First-principles data

With mBEEF, we obtain for the monoclinic Cd2O4Sn (010) surface (space group C2/m) (8.2 Å film) an ionisation energy of 6.06 eV.
Calculations on a neutral H(i) center in monoclinic ordered Cd0.6Zn0.4S0.4Te0.6 (space group Cm) (30-atom cell, from the pure elements) with DFT (r2SCAN) yield an E_form of 1.20 eV.
With r²SCAN+rVV10, we obtain for an In(Mn) center in a sheet of Cl3HMn (1 in 6) (remark: not the ground state) an ionisation energy of 5.53 eV.
Calculations on Zr3Fe3NiGe2 (space group P31m) with DFT (r2SCAN) yield a lattice parameter a of 6.725 Å and a length of lattice vector c of 3.679 Å.
With MACE-MPA-0 (machine-learned potential), we obtain for tetragonal Ag2CuSbSe4 (space group I-42m) a ΔH_f of -0.14 eV atom⁻¹.
With HISS, we obtain for tetragonal BaFeSi3 (space group I4mm) a DOS within ~0.2 eV of E_F of 0.318 states/eV per atom.
Calculations on monoclinic C7GeSi7W (space group Cm) (middle pair) with r²SCAN+SOC yield a DOS within ~0.4 eV of E_F of 0.200 states/eV per atom.
Calculations on a Cl(O) center (3-fold site) in rhombohedral BaMnO8S2 (space group R-3) (1 in 32) with DFT (r2SCAN) (remark: doubtful: a label or description may not fit the structure that was computed) yield a d_avg (doped site to nearest atom) of 2.385 Å.